Computed values

Calculations on PdPt3Te8 in R-3 with DFT (LDA) (remark: doubtful: differences from other cells or methods may come from unequal k-meshes, smearings or other settings) yield a second-order elastic constant C44 of 35.80 GPa.
With DFT-PBEsol, we obtain for hexagonal Ca3Pd2In3Ge in P-62m, #189 a second-order elastic constant C44 of 35.80 GPa, a polycrystalline Poisson's ratio ν (Hill average) of 0.285, a polycrystalline P-wave velocity of 4.087 km/s, a v_t (polycrystal) of 2.240 km/s and a Debye characteristic temperature from elastic data of 263.5 K.
With DFT-PBEsol, we obtain for rhombohedral IrPt2AgO6 in R3, #146 a second-order elastic constant C44 of 12.72 GPa, a polycrystalline Poisson's ratio ν (Hill average) of 0.441, a polycrystalline P-wave velocity of 4.208 km/s, a v_t (polycrystal) of 1.367 km/s and a Debye characteristic temperature from elastic data of 204.3 K.
Calculations on trigonal Pb2CdSe3 in P-3m1, #164 with PET-OMat-S (machine-learned potential) yield a second-order elastic constant C44 of 22.36 GPa, a polycrystalline Poisson's ratio ν (Hill average) of 0.337, a polycrystalline P-wave velocity of 3.120 km/s, a v_t (polycrystal) of 1.548 km/s and a Debye characteristic temperature from elastic data of 170.7 K.
Calculations on trigonal Li2Mn2TiSe6 in P-31m, #162 with MACE-MPA-0 (machine-learned potential) yield a second-order elastic constant C44 of 18.13 GPa, a highest zone-center phonon frequency of the computed cell of 283.8 cm^-1, a polycrystalline Poisson's ratio ν (Hill average) of 0.292, a polycrystalline P-wave velocity of 3.784 km/s, a v_t (polycrystal) of 2.051 km/s and a Debye characteristic temperature from elastic data of 250.9 K.
With PET-OMAD-S (machine-learned potential), we obtain for hexagonal LaRuIn in P-62m, #189 a second-order elastic constant C44 of 40.18 GPa and a polycrystalline Poisson's ratio ν (Hill average) of 0.421.
Calculations on rhombohedral Pt2NiAl3 in R3m, #160 with PET-OMat-S (machine-learned potential) yield a second-order elastic constant C44 of 26.41 GPa and a polycrystalline Poisson's ratio ν (Hill average) of 0.425.
Calculations on tetragonal Rb2InBr5 in P4/mmm, #123 with PBEsol+D3 yield a second-order elastic constant C44 of 3.26 GPa, a highest zone-center phonon frequency of the computed cell of 202.5 cm^-1 and a polycrystalline Poisson's ratio ν (Hill average) of 0.350.